1. freestanding (101)-oriented HfO2 thin film 8 cation layers thick, cut from the ferroelectric orthorhombic Pca2_1 phase, P along c, 1 F⁻ adsorbed on the P+ surface and 1 F substituting for O on the P− surface per 36 Å²: r2SCAN+rVV10 (remark: not checked against measurements) polar displacement ratio u_mid/u_bulk (mid-film component along u_bulk) 108 %, in-plane cation–anion polar displacement magnitude δ_∥ at the film center 0.208 Å, out-of-plane cation displacement relative to the anions at the slab centre (towards the positive face) 0.229 Å
2. freestanding (111)-oriented ZrO2 thin film 5 cation layers thick, cut from the ferroelectric orthorhombic Pca2_1 phase, polar axis [001], F-substituted surfaces, 2 O per 46 Å² on each face exchanged for 2 F apiece: r2SCAN+rVV10 (remark: not checked against measurements; it may have no barrier to the lower form; only metastable) polar displacement ratio u_mid/u_bulk (mid-film component along u_bulk) 63 %, in-plane cation–anion polar displacement magnitude δ_∥ at the film center 0.185 Å, out-of-plane cation displacement relative to the anions at the slab centre (towards the positive face) 0.056 Å
3. a free-standing (100) film of 6 cation layers cut from polar orthorhombic (Pca21) Hf0.5Zr0.5O2, polar axis c, Hf and Zr in alternate planes, with 1 H2O taken up on each face per 26 Å² cell: r2SCAN+rVV10 (remark: not checked against measurements) polar displacement ratio u_mid/u_bulk (mid-film component along u_bulk) 94 %, in-plane cation–anion polar displacement magnitude δ_∥ at the film center 0.271 Å, out-of-plane cation displacement relative to the anions at the slab centre (towards the positive face) 0.006 Å
4. freestanding (11-20)-oriented film of wurtzite ZnO (P63mc, 10 cation layers thick), 3 HF adsorbed on each surface per 29 Å² cell: r2SCAN+rVV10 (remark: not checked against measurements) polar displacement ratio u_mid/u_bulk (mid-film component along u_bulk) 101 %, in-plane cation–anion polar displacement magnitude δ_∥ at the film center 0.628 Å, absolute out-of-plane polar displacement of the cations with respect to the anions at mid-film 0.000 Å